compound	symmetry	system	theory	remark	net spin moment [μ_B/atom]
D019 Co₃Mo	-	-	DFT (PBEsol)	-	0.15
Co₂Fe₃	Fmmm, no. 69	-	r2SCAN meta-GGA	-	2.32
SnMn₃	P6₃/mmc, no. 194	(0001) slab, film thickness 6.4 Å	r2SCAN meta-GGA	-	2.45
NiFeMn₂	P4mm, no. 99	-	DFT (PBEsol)	doubtful	0.55
Fe3Ni	-	(111) film, about 8 Å thick	DFT (PBEsol)	-	2.01
rutile molybdenum(IV) oxide	P4₂/mnm, no. 136	(100) slab, film thickness 11.7 Å	AM05	-	0.55
NiCo₃B₂	Fmm2, no. 42	-	DFT (PBE)	-	0.39
GaNiS₂Br₂	Pmm2, no. 25	2D sheet, 2L	rVV10	-	0.02
L10 GaMn	-	(101) slab, film thickness 8.7 Å	PBE+rVV10L	-	1.41
OsRb₂Br₆	Fm-3m, no. 225	-	DFT (PBEsol)	-	0.22
Cs2MnHF5	I4mm	-	revPBE	-	0.33
VTi₂Hf₂N₅	Imm2, no. 44	-	DFT (PBEsol)	-	0.03